First-principles data

According to LAK on r2SCAN geometries, an O atom (neighbours Ga at 1.89 Å (which has 3 O), Zn at 1.99 Å (4 O), Zn at 2.01 Å (4 O), Zn at 2.20 Å (5 O); 3.11 Å from the defect) at an O vacancy (charge +1; the missing O was bonded to 1 In and 2 Ga; nearest metals In at 1.4 Å, Ga at 2.0 Å, Ga at 2.4 Å, In at 3.3 Å and Zn at 3.5 Å) in amorphous In-Ga-Zn oxide (In:Ga:Zn = 2:3:1) (remark: not checked against measurements; a learned potential made the glass; this form is never the stable one in HSE06) has a one-third of the trace of the ¹⁷O hyperfine tensor of -41.7 MHz, a ¹⁷O hyperfine coupling A<sub>xx</sub> (smallest-magnitude principal value) of -30.4 MHz, an intermediate-magnitude principal value of the ¹⁷O hyperfine tensor of -30.7 MHz and a principal value of A(¹⁷O) with the largest magnitude of -64.0 MHz.

At the DFT-r2SCAN level, an O atom (neighbours Ga at 1.84 Å (which has 3 O), Ga at 1.86 Å (4 O), Zn at 2.02 Å (4 O); 2.68 Å from the defect) at an O vacancy holding one H (charge 0; as H on metal; the missing O was bonded to 2 Ga and 2 Zn; nearest metals Ga at 1.8 Å, Zn at 1.8 Å, Zn at 2.5 Å, Ga at 2.6 Å and Zn at 3.3 Å) in amorphous InGaZnO_x (In/Ga/Zn molar ratio 1/1/4) (remark: not checked against measurements; a learned potential made the glass; it may ionize in a larger cell; this form is never the stable one in HSE06) shows a one-third of the trace of the ¹⁷O hyperfine tensor of -56.4 MHz, a ¹⁷O hyperfine coupling A<sub>xx</sub> (smallest-magnitude principal value) of -43.5 MHz, an intermediate-magnitude principal value of the ¹⁷O hyperfine tensor of -43.8 MHz and a principal value of A(¹⁷O) with the largest magnitude of -82.0 MHz.

At the DFT-r2SCAN level, an O atom (neighbours Ga at 1.92 Å (which has 4 O), In at 2.14 Å (4 O), In at 2.17 Å (6 O); 1.97 Å from the defect) at an O vacancy with one H 3.7 Å away (charge 0; as H on metal; the missing O was bonded to 1 In and 2 Ga; the metals nearest to the vacant site are In at 1.7 Å, Ga at 1.8 Å, In at 2.7 Å, Ga at 2.8 Å and Ga at 3.2 Å) in amorphous InGaZnO_x (In/Ga/Zn molar ratio 1/2/1) (remark: not checked against measurements; a learned potential made the glass; it may ionize in a larger cell; this form is never the stable one in HSE06) shows a one-third of the trace of the ¹⁷O hyperfine tensor of -66.0 MHz, a ¹⁷O hyperfine coupling A<sub>xx</sub> (smallest-magnitude principal value) of -50.0 MHz, an intermediate-magnitude principal value of the ¹⁷O hyperfine tensor of -51.0 MHz and a principal value of A(¹⁷O) with the largest magnitude of -96.0 MHz.

According to HSE06 on r2SCAN geometries, an O atom (neighbours Ga at 1.85 Å (which has 3 O), Zn at 2.02 Å (6 O), Zn at 2.17 Å (4 O), In at 2.25 Å (5 O); 2.42 Å from the defect) at an O vacancy with one H 2.8 Å away (charge 0; as H on metal; the missing O was bonded to 2 In, 1 Ga and 1 Zn; the metals nearest to the vacant site are In at 1.2 Å, Zn at 1.9 Å, Ga at 2.5 Å, In at 3.2 Å and Zn at 3.4 Å) in amorphous InGaZnO_x (In/Ga/Zn molar ratio 1/3/6) (remark: not checked against measurements; a learned potential made the glass; it may ionize in a larger cell; this form is never the stable one in HSE06) has a one-third of the trace of the ¹⁷O hyperfine tensor of -51.5 MHz, a ¹⁷O hyperfine coupling A<sub>xx</sub> (smallest-magnitude principal value) of -43.8 MHz, an intermediate-magnitude principal value of the ¹⁷O hyperfine tensor of -43.9 MHz and a principal value of A(¹⁷O) with the largest magnitude of -66.9 MHz.

At the DFT-r2SCAN level, an O atom (neighbours Ga at 1.89 Å (which has 3 O), In at 2.06 Å (4 O), In at 2.21 Å (6 O); 2.41 Å from the defect) at an O vacancy holding one H (charge 0; as H on metal; the missing O was bonded to 2 In and 1 Ga; nearest metals Ga at 1.9 Å, In at 2.3 Å, Zn at 2.7 Å, In at 2.7 Å and In at 3.6 Å) in amorphous InGaZnO<sub>4</sub> quenched at 270 K/ps (remark: not checked against measurements; a learned potential made the glass; it may ionize in a larger cell; this form is never the stable one in HSE06) shows a one-third of the trace of the ¹⁷O hyperfine tensor of -78.0 MHz, a ¹⁷O hyperfine coupling A<sub>xx</sub> (smallest-magnitude principal value) of -66.0 MHz, an intermediate-magnitude principal value of the ¹⁷O hyperfine tensor of -67.0 MHz and a principal value of A(¹⁷O) with the largest magnitude of -101 MHz.

According to LAK on r2SCAN geometries, an O atom (neighbours Ga at 1.82 Å (which has 3 O), Ga at 1.88 Å (4 O), Ga at 2.00 Å (5 O); 1.69 Å from the defect) at an O vacancy holding one H (charge 0; as H on metal; the missing O was bonded to 3 Ga; nearest metals Ga at 1.9 Å, Ga at 1.9 Å, Ga at 2.5 Å, Ga at 3.3 Å and Ga at 3.5 Å) in amorphous indium gallium oxide with an atomic In:Ga ratio of 1:5 (remark: not checked against measurements; a learned potential made the glass; this form is never the stable one in HSE06) has a one-third of the trace of the ¹⁷O hyperfine tensor of -76.0 MHz, a ¹⁷O hyperfine coupling A<sub>xx</sub> (smallest-magnitude principal value) of -60.0 MHz, an intermediate-magnitude principal value of the ¹⁷O hyperfine tensor of -61.0 MHz and a principal value of A(¹⁷O) with the largest magnitude of -107 MHz.

At the DFT-r2SCAN level, an O atom (neighbours Ga at 1.85 Å (which has 4 O), Ga at 1.98 Å (4 O), In at 2.13 Å (6 O); 3.9 Å from the defect) at an O vacancy holding one H (charge 0; as H on metal; the missing O was bonded to 4 Ga; nearest metals Ga at 1.7 Å, Ga at 2.0 Å, Ga at 2.1 Å, Ga at 2.1 Å and Ga at 3.3 Å) in amorphous indium gallium oxide with an atomic In:Ga ratio of 1:2 (remark: not checked against measurements; a learned potential made the glass; this form is never the stable one in HSE06) shows a one-third of the trace of the ¹⁷O hyperfine tensor of -68.6 MHz, a ¹⁷O hyperfine coupling A<sub>xx</sub> (smallest-magnitude principal value) of -56.9 MHz, an intermediate-magnitude principal value of the ¹⁷O hyperfine tensor of -56.9 MHz and a principal value of A(¹⁷O) with the largest magnitude of -92.1 MHz.

According to HSE06 on r2SCAN geometries, an O atom (neighbours Ga at 1.89 Å (which has 3 O), Zn at 1.92 Å (4 O), Zn at 2.05 Å (4 O), Ga at 2.29 Å (5 O); 2.84 Å from the defect) at an O vacancy holding one H (charge 0; as H on metal; the missing O was bonded to 3 Ga; nearest metals Ga at 1.9 Å, Ga at 2.0 Å, Ga at 2.4 Å, Zn at 2.9 Å and Zn at 3.4 Å) in amorphous gallium zinc oxide with an atomic Ga:Zn ratio of 1:1 (remark: not checked against measurements; a learned potential made the glass; it may ionize in a larger cell; this form is never the stable one in HSE06) has a one-third of the trace of the ¹⁷O hyperfine tensor of -49.8 MHz, a ¹⁷O hyperfine coupling A<sub>xx</sub> (smallest-magnitude principal value) of -41.9 MHz, an intermediate-magnitude principal value of the ¹⁷O hyperfine tensor of -42.4 MHz and a principal value of A(¹⁷O) with the largest magnitude of -65.1 MHz.

At the DFT-r2SCAN level, an O atom (neighbours Zn at 2.02 Å (which has 4 O), Zn at 2.05 Å (4 O), Zn at 2.07 Å (5 O), In at 2.11 Å (5 O); 2.41 Å from the defect) at an O vacancy with one H 4.0 Å away (charge 0; as H on metal; the missing O was bonded to 2 In and 2 Zn; the metals nearest to the vacant site are Ga at 1.8 Å, In at 2.0 Å, Zn at 2.1 Å, Zn at 2.8 Å and Zn at 3.3 Å) in amorphous In-Ga-Zn oxide (In:Ga:Zn = 1:1:2) (remark: not checked against measurements; a learned potential made the glass; this form is never the stable one in HSE06) shows a one-third of the trace of the ¹⁷O hyperfine tensor of -24.5 MHz, a ¹⁷O hyperfine coupling A<sub>xx</sub> (smallest-magnitude principal value) of -14.6 MHz, an intermediate-magnitude principal value of the ¹⁷O hyperfine tensor of -15.0 MHz and a principal value of A(¹⁷O) with the largest magnitude of -43.8 MHz.

According to HSE06 on r2SCAN geometries, an O atom (neighbours Zn at 1.94 Å (which has 4 O), Zn at 2.00 Å (4 O), In at 2.11 Å (5 O), In at 2.44 Å (4 O); 3.03 Å from the defect) at an O vacancy with one H 3.0 Å away (charge 0; as H on metal; the missing O was bonded to 2 In and 2 Zn; the metals nearest to the vacant site are In at 1.8 Å, Zn at 2.1 Å, Zn at 2.1 Å, Zn at 2.5 Å and Zn at 3.4 Å) in amorphous InGaZnO_x (In/Ga/Zn molar ratio 2/1/3) (remark: not checked against measurements; a learned potential made the glass; the structure isn't a minimum in HSE06; this form is never the stable one in HSE06) has a one-third of the trace of the ¹⁷O hyperfine tensor of -41.1 MHz, a ¹⁷O hyperfine coupling A<sub>xx</sub> (smallest-magnitude principal value) of -30.0 MHz, an intermediate-magnitude principal value of the ¹⁷O hyperfine tensor of -30.2 MHz and a principal value of A(¹⁷O) with the largest magnitude of -63.1 MHz.

According to HSE06 on r2SCAN geometries, an O atom (neighbours Ga at 1.89 Å (which has 4 O), Ga at 2.00 Å (5 O), Ga at 2.01 Å (4 O), In at 2.43 Å (6 O); 2.69 Å from the defect) at an O vacancy holding one H (charge 0; as H on metal; the missing O was bonded to 2 Ga; nearest metals Ga at 1.7 Å, Ga at 2.1 Å, Ga at 2.7 Å, Zn at 2.8 Å and Zn at 3.1 Å) in amorphous In-Ga-Zn oxide (In:Ga:Zn = 1:4:1) (remark: not checked against measurements; a learned potential made the glass; it may ionize in a larger cell; this form is never the stable one in HSE06) has a one-third of the trace of the ¹⁷O hyperfine tensor of -81.3 MHz, a ¹⁷O hyperfine coupling A<sub>xx</sub> (smallest-magnitude principal value) of -73.8 MHz, an intermediate-magnitude principal value of the ¹⁷O hyperfine tensor of -74.0 MHz and a principal value of A(¹⁷O) with the largest magnitude of -96.1 MHz.

According to DFT-r2SCAN, an O atom (neighbours Zn at 1.94 Å (which has 3 O), Zn at 1.95 Å (4 O), Zn at 1.98 Å (4 O), Zn at 2.02 Å (4 O); 2.9 Å from the defect) at an O vacancy holding one H (charge 0; as H on metal; the missing O was bonded to 1 Ga and 2 Zn; nearest metals Ga at 1.6 Å, Zn at 1.9 Å, Zn at 1.9 Å, Zn at 2.9 Å and Ga at 3.2 Å) in amorphous Ga-Zn oxide (Ga:Zn = 1:5) (remark: not checked against measurements; a learned potential made the glass; it may ionize in a larger cell; this form is never the stable one in HSE06) has a one-third of the trace of the ¹⁷O hyperfine tensor of -55.9 MHz, a ¹⁷O hyperfine coupling A<sub>xx</sub> (smallest-magnitude principal value) of -45.0 MHz, an intermediate-magnitude principal value of the ¹⁷O hyperfine tensor of -45.2 MHz and a principal value of A(¹⁷O) with the largest magnitude of -77.7 MHz.